compound & symmetry & case & method & result & experiment \\
\hline
orthorhombic AgPt3Zr2Sb3 & Imm2, #44 & - & r2SCAN+rVV10 & density 10.66 g/cc; cohesive energy of the solid 5.48 eV per atom & - \\
tetragonal ordered Cs0.5Li0.5Br & I-42d, #122 & - & DFT (r2SCAN) & density 3.62 g/cc; decomposition energy ΔE_d (compound minus competing phases) 29 meV atom⁻¹; cohesive energy of the solid 3.10 eV per atom & - \\
rhombohedral SnI & R-3m, #166 & - & r2SCAN+rVV10 & density 4.56 g/cc; decomposition energy ΔE_d (compound minus competing phases) 148 meV atom⁻¹; cohesive energy of the solid 2.70 eV per atom & - \\
Sr2PdH6 & Fm-3m & no spin & DFT (r2SCAN) & density 4.34 g/cc; cohesive energy of the solid 2.88 eV per atom; density of states at the Fermi level 0.303 per eV per atom & - \\
orthorhombic TiB2O5 & Amm2, #38 & - & r2SCAN+rVV10 & density 2.98 g/cc; decomposition energy ΔE_d (compound minus competing phases) 174 meV atom⁻¹; cohesive energy of the solid 6.68 eV per atom & - \\
cubic MnRb2F6 & Fm-3m, #225 & - & DFT (r2SCAN) & density 3.72 g/cc; decomposition energy ΔE_d (compound minus competing phases) -61 meV atom⁻¹; cohesive energy of the solid 4.12 eV per atom & density 3.73 g/cm³ (cubic, K2PtCl6 type, X-ray density) \\
rhombohedral SnPbMg & R3m, #160 & - & DFT (r2SCAN) & density 6.68 g/cc; cohesive energy of the solid 2.62 eV per atom; density of states at the Fermi level 0.204 per eV per atom & - \\
MgZnGa & Pnma & - & DFT (r2SCAN) & density 5.06 g/cc; cohesive energy of the solid 2.14 eV per atom; density of states at the Fermi level 0.245 per eV per atom & - \\
KCdP & P4/nmm & - & r2SCAN+rVV10 & density 3.99 g/cc; decomposition energy ΔE_d (compound minus competing phases) -93 meV atom⁻¹; cohesive energy of the solid 2.41 eV per atom & - \\
Na2F & R-3m & - & r2SCAN+rVV10 & density 1.89 g/cc; cohesive energy of the solid 2.92 eV per atom; density of states at the Fermi level 0.139 per eV per atom & - \\
rhombohedral Bi2SbTeI & R3m, #160 & - & rev-vdW-DF2 & density 7.22 g/cc; decomposition energy ΔE_d (compound minus competing phases) 95 meV atom⁻¹ & - \\
rhombohedral ScSbO3 & R-3, #148 & - & DFT (r2SCAN) & density 4.18 g/cc; decomposition energy ΔE_d (compound minus competing phases) 32 meV atom⁻¹; cohesive energy of the solid 5.60 eV per atom & - \\
CuNbO2 & P-6m2 & - & r2SCAN+rVV10 & density 6.77 g/cc; decomposition energy ΔE_d (compound minus competing phases) 202 meV atom⁻¹; cohesive energy of the solid 6.08 eV per atom & - \\
KCuPtS3 & Cmcm & - & DFT (r2SCAN) & density 5.31 g/cc; decomposition energy ΔE_d (compound minus competing phases) 103 meV atom⁻¹; cohesive energy of the solid 3.82 eV per atom; density of states at the Fermi level 0.34 per eV per atom & - \\
triclinic AuCl2 & P-1, #2 & - & rev-vdW-DF2 & density 5.87 g/cc; decomposition energy ΔE_d (compound minus competing phases) -13 meV atom⁻¹ & AuCl2 (phase not stated): density 5.1 g/cm³ (288 to 298 K) \\
hexagonal SnNaP & P63mc, #186 & - & r2SCAN+rVV10 & density 3.70 g/cc; decomposition energy ΔE_d (compound minus competing phases) 35 meV atom⁻¹; cohesive energy of the solid 3.07 eV per atom & - \\